First-principles data

N_{O}–Fe_{Ga} in monoclinic gallia (charge: +1 e, spin: 5/2, sites: Ga (CN 6, avg. Ga–O 2.00 Å) and O (CN 3, avg. O–Ga 1.87 Å), point group: ~Cs) was studied in r2SCAN on HSE06 geometries, where its net spin on all the Fe atoms equals 4.16 electrons, its net spin on all the Ga atoms equals 0.04 electrons, its net spin on all the N atoms equals 0.12 electrons and its net spin on all the O atoms equals 0.68 electrons.

CH3F on Al-terminated D0₂₃-ZrAl3(110) was studied in rev-vdW-DF2, where its zero-point energy change on adsorption equals 0.03 eV, its net Bader charge on the adsorbate equals -0.10 e, its work function change on adsorption (one adsorbate per 1.47 nm²) equals -0.43 eV and its highest harmonic wavenumber of the adsorbate equals 3080 cm-1.

The point defect Rh_{Al} in cubic Al8SbAs7 [F-43m, No. 216] (ordered alloy, 16e site, 3As+1Sb neighbours, mean bond 2.49 Å, μi set to the pure elemental phases) was studied in DFT-HSE06 (remark: a hybrid suits this metal reservoir poorly; not checked against measurements), where its formation energy with Fermi level in mid gap equals 1.81 eV, its most stable charge with Fermi level in mid gap equals 0.00 e, its formation energy with Fermi level at valence band top (charge +1) equals 1.36 eV, its formation energy with Fermi level at valence band top (charge 0) equals 1.81 eV and its formation energy with Fermi level at valence band top (charge -1) equals 2.94 eV.

Within rev-vdW-DF2//r2SCAN+rVV10, the reaction O-Si(OEt)3* + H2O2 → O-Si(OEt)2(OOH)* + EtOH (co-reactant's ligand exchange; following O-H* + Si(OEt)4 → O-Si(OEt)3* + EtOH; the grafted Si is bonded to one O of the surface) on α-cristobalite SiO2(101) surface with 4.9 single silanol groups/nm² (computational cell spanning 1.63 nm^2) (remark: r2SCAN+rVV10 missed its lab check on barriers; a lower path may exist) is found to have an activation barrier (from the adsorbed state) of 1.08 eV, a transition-state energy (relative to the separated reactants) of 0.44 eV, a reverse barrier (from the adsorbed products) of 0.81 eV and an overall barrier (largest rise from any state to a later one, desorption included) of 1.11 eV.

Within RPBE//r2SCAN+rVV10, the reaction N-H* + SiMe2(OMe)2 → N-SiMe2(OMe)* + MeOH (first ligand exchange) on β-Si3N4(0001) functionalized with 6.0 NH2 and 6.0 NH per square nanometer (computational cell spanning 1.50 nm^2) (remark: r2SCAN+rVV10 missed its lab check on barriers; a higher saddle may lie on the way) is found to have an activation barrier (from the adsorbed state) of 1.77 eV, a transition-state energy (relative to the separated reactants) of 1.97 eV, a reverse barrier (from the adsorbed products) of 1.16 eV and an overall barrier (largest rise from any state to a later one, desorption included) of 1.97 eV.

Within harmonic transition-state theory on rev-vdW-DF2, the reaction Ir(C2H4)2(Cp)* → Ir(C2H4)2* + (Cp)* on Ir(211) (remark: this method missed its lab check on barriers; the saddle has no imaginary mode on a rigid slab; it probably has a faster way to split) is found to have a log10 of the backward rate constant in s⁻¹ (300 °C, per site at unit coverages) of 5.6.

Within DD-PBE0 on HSE06 geometries, S_{Si}–Au_{Si} in diamond cubic elemental silicon [Fd-3m, No. 227] (charge 0, spin 1/2, about Cs symmetry, nucleus: S with 3 Si at 2.31 Å and 1 Au at 2.77 Å, part of the defect, 2.77 Å from the atom with the most spin) (remark: the isotropic part lacks core polarization) is found to have an isotropic ³³S hyperfine coupling a of -0.82 MHz and an axial ³³S hyperfine coupling b (A∥ = a + 2b) of 0.56 MHz.

Within r2SCAN+rVV10, the ligand transfer F* + B(CH3)3 → CH3* + BF(CH3)2, which hands CH3 to a top Zr atom (originally bonded to 5 F and 3 O) on ZrO2(-111) (monoclinic, fluorinated surface, 18.0 F/nm²) (in-plane supercell area: 1.33 nm2) (remark: the starting site has a lower form; the surface is metastable, as it has a lower form) is found to have a C-Zr distance at the transition state (a bond that the reaction forms) of 2.39 Å, a B-F distance at the transition state (a bond that the reaction forms) of 1.46 Å, a B-C distance at the transition state (a bond that the reaction breaks) of 2.18 Å, a F-Zr distance at the transition state (a bond that the reaction breaks) of 2.14 Å and a lower bound on the transition state's imaginary frequency of 223 cm-1.